Calculated properties

Calculations on RuBi2FeO6 (R3) with DFT-r2SCAN (remark: doubtful: it includes the strain energy of another functional's geometry) yield an E_f of -1.27 eV/atom.

With GLLB-SC, we obtain for GaAl2P3 (Cc) (remark: doubtful) an average electron effective mass of 0.36 mₑ.

With DFT-PBE, we obtain for ordered Ga₀.₅Al₀.₅Sb (R3m, #160) (+3.38% shear strain between [1-100] and [11-20]) a lowest ω_opt(Γ) (< 0 if imaginary) of 46.81 1/cm.

With rev-vdW-DF2, we obtain for MoS₄Ta (P6̄m2, #187) (+0.75% biaxial strain in the (0001) plane) a mean atomic volume of 18.9 A^3/atom.